Computed values

## LiK2BiCl6 (R3)
HLE16 results
mean electronic relative permittivity: 2.620
long-wavelength refractive index (mean over directions): 1.619
birefringence (extraordinary less ordinary index): -0.012

## wurtzite cadmium(II) selenide, +0.75% uniaxial strain along [11-20]
DFT (r2SCAN) results
remark: doubtful
mean electronic relative permittivity: 6.406
mean lattice thermal conductivity at 300 K: 7.895 W/(m K)
lattice thermal conductivity across the c axis at 300 K: 7.808 W/(m K)
lattice thermal conductivity along the c axis at 300 K: 8.069 W/(m K)
mean lattice thermal conductivity at 300 K with a single isotope of each element: 8.081 W/(m K)
long-wavelength refractive index (mean over directions): 2.531
measured: unstrained CdSe (P63mc): electronic permittivity 6.2, thermal conductivity 9 W/(m K) (300 K, approximate), refractive index 2.542 (at 1014 nm); unstrained CdSe (hexagonal, P63mc): thermal conductivity 6.9 W/(m K) (single crystal, along c); unstrained CdSe (hexagonal, point group 6mm, P63mc): thermal conductivity 6.2 W/(m K) (single crystal, in the basal plane, 293 K)

## BeTe2Zn (Pmn21)
DFT (LDA) results
mean electronic relative permittivity: 8.258
long-wavelength refractive index (mean over directions): 2.874

## FNa3Te (Pm-3m), +1.2% uniaxial strain along [111]
EV93 results
mean electronic relative permittivity: 3.855
long-wavelength refractive index (mean over directions): 1.964
birefringence (extraordinary less ordinary index): 0.010